compound  space group  functional  volume [Å³ per atom]
Fe4Pd  #166  DFT (PBE)  12.7